Q: What does a mean-field microkinetic model on rev-vdW-DF2 (worse than guessing on published processes) give for thermal ALD of NiSi on Ni/Si-terminated NiSi(111) from Ni(dmap)2, then SiCl4, then H2 (doses: 10 Pa for 2 s then 100 Pa for 10 s then 100 Pa for 10 s, with 5 s purges, dmap: 1-dimethylamino-2-propoxide) (remark: this model missed its lab check; the precursor already loosens a ligand as it lands; the model has no sink for the precursor's carbon, so any that stays limits growth; saturation is unsure, as dense layers rebuild the surface; no growth of NiSi, with solid SiO2 favoured; that may be false, as this functional puts deposition too far uphill)?
A: The net Ni growth per cycle (100 °C) is 0.00 atoms/nm² and the net Si growth per cycle (100 °C) is 0.00 atoms/nm².

Q: What does r2SCAN give for the (100) surface of ZrN (Fm-3m) (16.1 Å slab, relaxed in the 1×1 cell, cut between atomic planes 2.29 Å apart, with Zr and N outermost on both sides, for the N atom 2.32 Å below the outermost atom)?
A: The outward displacement from the bulk site is 0.02 Å, the lateral displacement from the bulk site is 0.00 Å, the Bader charge is -1.97 e and the shortest N-Zr distance is 2.152 Å.